Calculated properties

According to r²SCAN+rVV10, a film of cubic zirconia (110) on cubic cesium bromide (110) has a work of separation W_sep of 0.547 J/m², a shortest nearest-neighbor distance across the interface of 3.03 angstrom and an interface dipole potential of 0.817 eV.

At the r²SCAN+rVV10 with HSE06 band edges level, cubic niobium (100) on an orthorhombic Gd3NbO7 (010) substrate (remark: this method failed a lab check: a barrier's change between two metals on one substrate; 4f levels left out) shows a φBn of 0.889 eV and a φBp of 3.37 eV.

At the r²SCAN+rVV10 level, a film of tetragonal strontium hydride bromide (001) on hexagonal tungsten disulfide (0001) shows a work of separation W_sep of 0.216 J/m², a shortest nearest-neighbor distance across the interface of 3.42 angstrom and an interface dipole potential of 0.0515 eV.

According to r²SCAN+rVV10, C2/m NbSb2(001) on I41/amd YVO4(110) has a shortest nearest-neighbor distance across the interface of 1.97 angstrom and an interface dipole potential of -1.04 eV.

At the r²SCAN+rVV10 level, Im-3m Li(110) on Pm-3m MgAu(110) shows a work of separation W_sep of 1.63 J/m², a shortest nearest-neighbor distance across the interface of 2.53 angstrom and a contact potential Vc of -0.904 eV.

At the r²SCAN+rVV10 level, a film of orthorhombic antimony trisulfide (101) on monoclinic Bi2Se3O10 (100) shows a work of separation W_sep of 0.322 J/m², a shortest nearest-neighbor distance across the interface of 2.68 angstrom and an interface dipole potential of -0.716 eV.

According to r²SCAN+rVV10, a film of tetragonal Sr3Ti2O7 (001) on cubic indium antimonide (110) has a work of separation W_sep of 0.430 J/m², a shortest nearest-neighbor distance across the interface of 2.09 angstrom and an interface dipole potential of -1.91 eV.

According to r²SCAN+rVV10 with HSE06 band edges, the WSSe monolayer (S side down)/titanium diselenide interface (remark: this method failed a lab check: a barrier's change between two contacts, against spectra) has a φBn of 1.37 eV and a φBp of 0.558 eV.

According to r²SCAN+rVV10, a film of hexagonal zirconium (0001) on hexagonal ruthenium (10-11), coincidence cell 3 has a work of separation W_sep of 5.42 J/m², a shortest nearest-neighbor distance across the interface of 2.44 angstrom and a contact potential Vc of -0.625 eV.

According to r²SCAN+rVV10, NiAl(110) on ZrO2(001) (tetragonal zirconia structure) has an equilibrium interfacial distance d0 of 2.00 angstrom.

At the r²SCAN+rVV10 level, a film of cubic YIr2 (100) on tetragonal Sr3Ti2O7 (001) (remark: this method failed a lab check: work of separation) shows a work of separation W_sep of 1.79 J/m².

At the r²SCAN+rVV10 level, double-layer Pt2TlS3 shows an ideal work of separation of 0.478 J/m², an interfacial shear stiffness of 38.2 GPa/nm and a vdW gap between facing atomic planes of 1.40 angstrom.

At the r²SCAN+rVV10 level, TiAl(101) on KCl(110) (rock salt structure) shows an equilibrium interfacial distance d0 of 2.22 angstrom.

At the r²SCAN+rVV10 with HSE06 band edges level, tetragonal TiAlN2 (110) [rock salt (100)] on a cubic indium arsenide (110) substrate, coincidence cell 2 (remark: this method failed a lab check: a barrier's change between two metals on one substrate) shows a φBn of -0.303 eV and a φBp of 0.593 eV.

According to HSE06 with r²SCAN's spin-orbit shift, cadmium iodide/platinum disulfide bilayer has a theoretical Eg(PtS2) of 2.62 eV and a theoretical Eg(CdI2) of 3.12 eV.

According to r²SCAN+rVV10, R-3m CsICl2(01-12) on Fd-3m Si(110) has a work of separation W_sep of 1.42 J/m², a shortest nearest-neighbor distance across the interface of 2.07 angstrom and an interface dipole potential of 1.39 eV.

According to r²SCAN+rVV10, a film of hexagonal tungsten carbide (10-11) on orthorhombic strontium metatantalate (100) has a shortest nearest-neighbor distance across the interface of 1.99 angstrom and an interface dipole potential of 0.976 eV.

At the r²SCAN+rVV10 with HSE06 band edges level, cubic yttrium dititanate (110) grown on cubic indium phosphide (110) shows a valence band offset Ev(Y2Ti2O7) − Ev(InP) of -3.07 eV and a conduction band offset Ec(Y2Ti2O7) − Ec(InP) of 0.0454 eV.

At the r²SCAN+rVV10 with HSE06 band edges level, cubic CuAu3 (100) on an orthorhombic barium metasilicate (001) substrate (remark: this method failed a lab check: a barrier's change between two metals on one substrate) shows a φBn of 3.14 eV and a φBp of 3.32 eV.

At the r²SCAN+rVV10 level, I-42d AgInSe2(110) on C2/m Ga4GeO8(001) shows a work of separation W_sep of 0.890 J/m², a shortest nearest-neighbor distance across the interface of 2.14 angstrom and an interface dipole potential of -0.623 eV.

At the r²SCAN+rVV10 level, a film of cubic copper (111) on orthorhombic barium germanate (001) (remark: this method failed a lab check: work of separation) shows a work of separation W_sep of 0.691 J/m².

At the r²SCAN+rVV10 level, a film of cubic aluminum (111) on trigonal Ba5Nb4O15 (0001) shows a shortest nearest-neighbor distance across the interface of 1.86 angstrom and an interface dipole potential of 1.81 eV.

At the r²SCAN+rVV10 level, Im-3m K(110) on P63/mmc MgMoN2(10-12) (remark: this method failed a lab check: work of separation) shows a work of separation W_sep of 0.918 J/m².

According to r²SCAN+rVV10, a film of cubic boron arsenide (110) on tetragonal palladium sulfide (110) has a work of separation W_sep of 1.35 J/m², a shortest nearest-neighbor distance across the interface of 1.85 angstrom and an interface dipole potential of -0.878 eV.